When the (010) surface of Sc3SiTe2 (C2/m) (6.0 Å film) is calculated with r2SCAN+SOC, the density of states within about 0.2 eV of the Fermi level is 0.545 states/eV per atom. When N3Y2Zr2 (C2/m, No. 12) is calculated with HSE06 hybrid DFT (remark: doubtful: it includes the strain energy of another functional's geometry), the formation energy is -1.59 eV/atom.